Calculations on vacancy-mediated Zn diffusion in Si2Ti (Cmcm) (on Si's site, paired with a vacancy of Si, axes a < c < b) with DFT (r2SCAN) (remark: not checked against measurements) yield a vacancy–solute binding energy, positive for attraction of -0.15 eV.

Calculations on vacancy-mediated Sn diffusion in AlNi (Pm-3m) (starting from Sn on Ni's site and a vacancy of Ni, whose lowest pair has Sn moved to Al's site) with PBEsol on r2SCAN geometries (remark: not checked against measurements; the host rearranges differently round the pair and the lone vacancy) yield a vacancy–solute binding energy, positive for attraction of 0.63 eV.

With RPBE on r2SCAN geometries, we obtain for vacancy-mediated Bi diffusion on the Ti sublattice in CNTi2 (I4_1/amd) (an ordered alloy) (remark: not checked against measurements) a vacancy–solute binding energy, positive for attraction of 0.39 eV.

Calculations on vacancy-mediated Y diffusion in CZr (Fm-3m) (on Zr's site, paired with a vacancy of Zr) with DFT (r2SCAN) (remark: not checked against measurements) yield a vacancy–solute binding energy, positive for attraction of 0.67 eV.

Calculations on vacancy-mediated Re diffusion in B2Hf (P6/mmm) (on Hf's site, paired with a vacancy of Hf) with DFT (r2SCAN) (remark: not checked against measurements; may not be converged with the cell's size) yield a vacancy–solute binding energy, positive for attraction of 0.79 eV.

Calculations on vacancy-mediated Fe diffusion in C2SiTi3 (P6_3/mmc) (on Si's site, paired with a vacancy of Si) with RPBE on r2SCAN geometries (remark: not checked against measurements) yield a vacancy–solute binding energy, positive for attraction of 0.00 eV.

With DFT (r2SCAN), we obtain for vacancy-mediated Sc diffusion in NiSi2 (Fm-3m) (starting from Sc on Ni's site and a vacancy of Ni, whose lowest pair has Sc moved to Si's site) (remark: not checked against measurements; the host rearranges differently round the pair and the lone vacancy) a vacancy–solute binding energy, positive for attraction of 1.95 eV.

Calculations on vacancy-mediated Rh diffusion in Al3Ni2 (P-3m1) (on Al's site, paired with a vacancy of Al) with optB86b-vdW on r2SCAN geometries (remark: not checked against measurements; the host rearranges differently round the pair and the lone vacancy; in the lowest pair an atom of Ni has filled the Al vacancy and left its own site empty) yield a vacancy–solute binding energy, positive for attraction of 0.46 eV.

Calculations on vacancy-mediated Ir diffusion in CoSi2 (Fm-3m) (on Co's site, paired with a vacancy of Co) with RPBE on r2SCAN geometries (remark: not checked against measurements) yield a vacancy–solute binding energy, positive for attraction of 0.01 eV.

With PBEsol on r2SCAN geometries, we obtain for vacancy-mediated Li diffusion in AlOs (Pm-3m) (on Al's site, paired with a vacancy of Al) (remark: not checked against measurements; a lower, disordered structure isn't counted; in the lowest pair an atom of Os has filled the Al vacancy and left its own site empty) a vacancy–solute binding energy, positive for attraction of 0.32 eV.

Calculations on vacancy-mediated Bi diffusion in CMo (P-6m2) (on C's site, paired with a vacancy of C) with PBEsol on r2SCAN geometries (remark: not checked against measurements) yield a vacancy–solute binding energy, positive for attraction of 0.40 eV.

Calculations on vacancy-mediated Ga diffusion in AlSc (Pm-3m) (on Al's site, paired with a vacancy of Al) with DFT (r2SCAN) (remark: not checked against measurements) yield a vacancy–solute binding energy, positive for attraction of 0.11 eV.